{"formula": "MoO6Ra2Y(110) surface", "sg": "Fm-3m", "case": "8.9-Å-thick slab", "xc": "PBEsol", "γ_surf [J m⁻²]": 1.2}
{"formula": "Co3Ir2(110) surface", "sg": "I4/mmm", "case": "7.5-Å-thick slab", "xc": "GAM", "remark": "doubtful: it includes the strain energy of another functional's geometry", "γ_surf [J m⁻²]": 2.7}
{"formula": "RuAgO4", "sg": "P-1", "case": "(010) surface, 14.4 Å film", "xc": "HSE12s", "remark": "doubtful: it includes the strain energy of another functional's geometry", "γ_surf [J m⁻²]": 0.2}
{"formula": "AgNiPt4(110) surface", "sg": "P4/mmm", "case": "5.8-Å-thick slab", "xc": "HSE03", "remark": "doubtful: it includes the strain energy of another functional's geometry", "γ_surf [J m⁻²]": 1.8}
{"formula": "LaNiO3(010) surface", "sg": "C2/c", "case": "8.2-Å-thick slab", "xc": "SevenNet-0 (machine-learned potential)", "remark": "doubtful", "γ_surf [J m⁻²]": 0.9}
{"formula": "ordered Mg0.5Zn0.5Hf2(101) surface", "sg": "P4/mmm", "case": "12.2-Å-thick slab", "xc": "r²SCAN+rVV10", "γ_surf [J m⁻²]": 2.1}
{"formula": "Au8Ga2Sc(010) surface", "sg": "P-1", "case": "9.8-Å-thick slab", "xc": "HSE06", "remark": "doubtful: it includes the strain energy of another functional's geometry", "γ_surf [J m⁻²]": 0.9}
{"formula": "YbCdSn", "sg": "P-62m", "case": "(10-10) surface, 6.5 Å film", "xc": "SevenNet-0 (machine-learned potential)", "γ_surf [J m⁻²]": 0.8}
{"formula": "Al12Re(001) surface", "sg": "Im-3", "case": "11.2-Å-thick slab", "xc": "HSE12s", "remark": "doubtful: it includes the strain energy of another functional's geometry", "γ_surf [J m⁻²]": 1.4}
{"formula": "Sc4PtIn3", "sg": "P4/mmm", "case": "(110) surface, 9.1 Å film", "xc": "MACE-MPA-0 (machine-learned potential)", "γ_surf [J m⁻²]": 1.0}
{"formula": "BaAs3", "sg": "P21/c", "case": "(100) surface, 12.9 Å film", "xc": "LDA", "remark": "doubtful: it includes the strain energy of another functional's geometry", "γ_surf [J m⁻²]": 0.5}
{"formula": "CrPd2Au6", "sg": "C2/m", "case": "(010) surface, 7.9 Å film", "xc": "WC", "remark": "not the ground state; doubtful: it includes the strain energy of another functional's geometry", "γ_surf [J m⁻²]": 1.7}
{"formula": "Pd3Rb2S4(010) surface", "sg": "Fddd", "case": "10.7-Å-thick slab", "xc": "PBEsol", "γ_surf [J m⁻²]": 0.9}
{"formula": "ordered Mg0.2Cd0.4Hg0.4S(100) surface", "sg": "Imm2", "case": "6.2-Å-thick slab", "xc": "HSE06", "γ_surf [J m⁻²]": 0.4}
{"formula": "Ti2Ag", "sg": "I4/mmm", "case": "(100) surface, 5.8 Å film", "xc": "r²SCAN", "γ_surf [J m⁻²]": 1.9}
{"formula": "O6PtSrTe(11-20) surface", "sg": "P312", "case": "10.5-Å-thick slab", "xc": "r²SCAN+rVV10", "remark": "doubtful: it includes the strain energy of another functional's geometry", "γ_surf [J m⁻²]": 1.8}
{"formula": "Hf5Pd3(110) surface", "sg": "P4/mmm", "case": "6.9-Å-thick slab", "xc": "r²SCAN+SOC", "remark": "doubtful: it includes the strain energy of another functional's geometry", "γ_surf [J m⁻²]": 1.9}
{"formula": "BrHOSr(010) surface", "sg": "C2/m", "case": "4.2-Å-thick slab", "xc": "r²SCAN+D3(BJ)", "γ_surf [J m⁻²]": 0.5}
{"formula": "ordered Ba0.5Sr0.25Ca0.25(110) surface", "sg": "F-43m", "case": "6.6-Å-thick slab", "xc": "HSE06", "remark": "doubtful: it includes the strain energy of another functional's geometry", "γ_surf [J m⁻²]": 0.3}
{"formula": "CaCuO2", "sg": "Cmcm", "case": "(001) surface, 5.7 Å film", "xc": "PBEsol", "γ_surf [J m⁻²]": 1.2}
{"formula": "CaSnSr(110) surface", "sg": "F-43m", "case": "10.9-Å-thick slab", "xc": "SCAN", "remark": "doubtful: it includes the strain energy of another functional's geometry", "γ_surf [J m⁻²]": 0.6}
{"formula": "C5Nb2Ti3(110) surface", "sg": "C2/m", "case": "8.7-Å-thick slab", "xc": "r²SCAN", "γ_surf [J m⁻²]": 3.7}
{"formula": "yttrium(III) selenide(010) surface", "sg": "C2/c", "case": "18.0-Å-thick slab", "xc": "r²SCAN", "γ_surf [J m⁻²]": 0.5}
{"formula": "In2Al2P3As", "sg": "P3m1", "case": "(11-20) surface, 6.1 Å film", "xc": "r²SCAN", "γ_surf [J m⁻²]": 0.8}